## Na/Nb co-doped SrTiO₃ perovskite (2 Na replacing Sr and 2 Nb replacing Ti per 8 f.u.), single quasirandom configuration, fully relaxed at zero pressure
r2SCAN+rVV10 results
remark: not checked against measurements
total energy minus the combined energy of 0.75 SrTiO₃ and 0.25 NaNbO₃, each in the perovskite structure: 61.9 meV per formula unit